Calculated properties

r2SCAN+rVV10 gives dicobalt hexacarbonyl tert-butylacetylene adsorbed on bare GaAs(110) (molecularly adsorbed at 0.74 per nm²) a closest-contact distance between adsorbate O and surface Ga atoms not bonded to each other of 2.95 Å and a maximum change in Co–C bond length upon adsorption of 0.020 Å.